Calculated properties

| Formula | Space group | System | Method | Remark | Result |
|---|---|---|---|---|---|
| elementary step CCHCH(O)CHCC* + O* → CCHCH(O)CCC* + OH* on Ru(10-11) | - | - | harmonic transition-state theory on optB88-vdW//rev-vdW-DF2 | the same calculation in rev-vdW-DF2 missed its lab check on barriers; the barrier may be too low, as DFT didn't follow the whole path | log₁₀(k$_1$/s⁻¹), forward step, per site with θ = 1 for each adsorbed reactant, T = 200 °C -4.0; log₁₀(k$_1$/s⁻¹), forward step, per site with θ = 1 for each adsorbed reactant, T = 300 °C -0.9; log₁₀(k$_1$/s⁻¹), forward step, per site with θ = 1 for each adsorbed reactant, T = 400 °C 1.3; log10 of the site-normalized backward rate constant in s⁻¹ at unit coverages, 300 °C 6.4 |
| a-Si$_3$N$_4$ with an areal density of 4.3 per nm² for NH$_2$ and 4.3 per nm² for NH | - | reaction N-H* + MoCl5 → N-MoCl4* + HCl at a full inhibitor layer of hexafluoroacetylacetone (enol) (bound by Hhfac + NH2* → C5HO2F6* + NH3; 1.7 per nm²), 1.16 nm² surface unit cell, gas-phase pressure of 10 Pa | transition-state theory on optB88-vdW//r2SCAN+rVV10 | not checked against measurements; its edge-sharing tetrahedra may be unusually reactive; one patch of a glass that a learned potential made; the slab has a lower form; with estimated vibrations | log10 of the net turnover frequency in s⁻¹ at 250 °C, neglecting competing reactions -6.9; log10 of the net turnover frequency in s⁻¹ at 400 °C, neglecting competing reactions -5.6; log10 of the net turnover frequency in s⁻¹ at 550 °C, neglecting competing reactions -4.8 |
| clean 2×1-reconstructed Si(001) surface | - | band of the bend of SiH bonded to C and two Cl (2 modes per cell) at the reacting site after the step SiH2Cl2(g) → SiHCl2* + H* (at the two atoms of one dimer (bare Si and bare C)), computational cell 2.4 nm² in area | r2SCAN+rVV10 | not checked against measurements; this method's intensities are noisy on Si and Ge, and weak ones by twofold or more; the product may have lower forms | integrated IR absorption intensity per cell, polarised along the surface normal 16 km/mol |
| gas-phase dissociative ionization e⁻ + BBr3(NCMe) → BBr2(NCMe)⁺ + Br + 2 e⁻ | - | NCMe: acetonitrile | B2GP-PLYP-D3(BJ)//ωB97X-D3(BJ) | not checked against measurements | minimum energy thermochemically required for the reaction at 0 K 9.24 eV |
| the second intermediate in the aqueous cleavage of the Zr-O bond of Zr(OH)3-OSi(OH)3 (a cluster model of a silicate of Zr) by HF | - | 3 further explicit waters, etchant at 1 mol/L, a path on which the metal first binds the new group; at this point: with the bond whole and a new group other than water on the metal | ωB97M-V/SMD//B3LYP-D4 | - | WBI of the Zr–O bond to the leaving group 0.26; intrinsic atomic orbital partial charge on the central zirconium atom 1.79 e; IAO-derived partial atomic charge on the O being displaced -0.87 e; WBI of the newly formed Zr–F bond 0.69 |
| amorphous HfO$_2$ with 6.7×10¹⁴ OH/cm² | - | reaction HfCl4 → HfCl3* + Cl* at a full inhibitor layer of bis(dimethylamino)dimethylsilane (bound by SiMe2(NMe2)2 + H* → SiC4H12N* + C2H7N; 1.7 per nm²), less one molecule per cell,, 1.19 nm² surface unit cell, gas-phase pressure of 10 Pa | transition-state theory on rev-vdW-DF2//r2SCAN+rVV10 | not checked against measurements; one patch of a glass that a learned potential made; the product can fall back, so it assumes a further step that takes 1 s; with estimated vibrations | log10 of the net turnover frequency in s⁻¹ at 150 °C, neglecting competing reactions -0.8; log10 of the net turnover frequency in s⁻¹ at 250 °C, neglecting competing reactions -0.5; log10 of the net turnover frequency in s⁻¹ at 350 °C, neglecting competing reactions -0.4 |
| molybdenite (moly disulfide) | P6$_3$/mmc | Co incorporated on the Mo sublattice | r2SCAN+rVV10 | - | QTAIM charge of the Co atom with the defect in the 0 charge state 0.75 e; QTAIM charge of the Co atom with the defect in the -2 charge state 0.90 e |
| wurtzite GaN with Zn on 16.7% of the cation sites and Ta on 8.33% of the cation sites | - | stress-free, one quasi-random Ga36Zn8Ta4N48 cell | DFT-LDA | not checked against measurements | a-axis length 3.187 Å; unit-cell parameter c 5.166 Å |
| carbon | Fd-3m | C vacancy, μ$_{tot}$(q = +2) = 0 μB, μ$_{tot}$(q = +1) = 1 μB | r2SCAN meta-GGA | one charge would lose its carrier to a band; this method missed its lab check | (2+/1+) defect level above the top of the valence band -0.12 eV; (2+/1+) defect level below the bottom of the conduction band 4.48 eV |
| hydroxylated monoclinic ZrO2(-111), with 4.5 bridging OH per nm² | - | reaction [C4H11O3P]* + Ru(tmm)(CO)3 → [C4H11O3P]Ru(tmm)(CO)2* + CO (Ru(tmm)(CO)3 = tricarbonyl(trimethylenemethane)ruthenium) at a full inhibitor layer of butylphosphonic acid (bound by BuPO3H2 + OH* → PC4H10O3* + H2O; 4.5 per nm²), 1.33 nm² cell | optB88-vdW//r2SCAN+rVV10 | not checked against measurements; the reference layer relaxed to a lower form | energy of the adsorbed products relative to the separated reactants 1.22 eV |
| gas-phase dissociative electron attachment e⁻ + TaCl3(OMe) → TaCl2(OMe) + Cl⁻ | - | - | B2GP-PLYP-D3(BJ)//ωB97X-D3(BJ) | not checked against measurements | minimum energy thermochemically required for the reaction at 0 K 0.81 eV |
| zinc-blende InP | F-43m | interstitial P, charge 0, spin 1/2, about Cs symmetry, nucleus: In with 4 P at 2.52 to 2.57 Å, 4.12 Å from the atom with the most spin | HSE06 hybrid DFT | - | N↑ − N↓ in the atom's Voronoi cell 0.006 electrons; spin-up minus spin-down s occupation in the atom's PAW sphere -0.002 electrons; site-projected net spin of p character (PAW sphere) -0.002 electrons; d-orbital spin population in the atom's PAW sphere 0.005 electrons |
| NiO adsorbed on Ni(111) | - | - | detailed balance with unit sticking on optB88-vdW//rev-vdW-DF2 | the same calculation in rev-vdW-DF2 missed its lab check on binding energies | log10(k$_{des}$/s⁻¹) at 200 °C -25.8; log10(k$_{des}$/s⁻¹) at 300 °C -18.4; log10(k$_{des}$/s⁻¹) at 400 °C -13.2 |
| MoPt | Pmma | - | DFT (PBEsol) | not checked against measurements | electron-phonon coupling constant λ 0.516; transport e-ph coupling strength in the a direction, λ$_{tr}$,a 0.508; b-axis transport EPC constant 0.611; transport electron-phonon coupling constant λ$_{tr}$ along c 0.503; logarithmic mean phonon energy, ω$_{log}$ 19.3 meV |
| an isolated pair of neutral Ca and Hg atoms | - | lowest electronic state found, relative to the separate atoms | scalar-relativistic CCSD(T) | not checked against measurements | two-body interaction energy at 1.1 Å separation 115.0 eV; two-body interaction energy at 1.2 Å separation 77.79 eV; two-body interaction energy at 1.3 Å separation 53.50 eV; two-body interaction energy at 1.4 Å separation 37.45 eV; two-body interaction energy at 1.5 Å separation 26.71 eV; two-body interaction energy at 1.6 Å separation 19.45 eV |
| amorphous Al2O3 on amorphous InGaZn4O7 | - | model's 2 O atoms bonded to three Zn and one Al in the amorphous InGaZn4O7 in a stack | PBEsol on HSE06 geometries | atoms' shifts narrowly missed their lab check; one small model of the interface | site-averaged O 1s XPS binding energy shift from the mean peak position inside the amorphous InGaZn$_4$O$_7$ (initial-state approximation) -0.01 eV; minimum O 1s binding energy shift without final-state screening, measured from the average line inside the amorphous InGaZn$_4$O$_7$ -0.15 eV; highest initial-state O 1s binding energy shift with respect to the average inside the a-InGaZn$_4$O$_7$ 0.14 eV |